Formula	Method	Remark	Bond dissociation energy at 0 K [eV]
the gas-phase dissociation NbF5 → NbF4 + F	r2SCAN-D4//ωB97X-D3(BJ)	not checked against measurements	5.52
Br atom loss from gaseous SiF2BrI to form SiF2I	CCSD(T)//ωB97X-D3(BJ)	not checked against measurements	4.01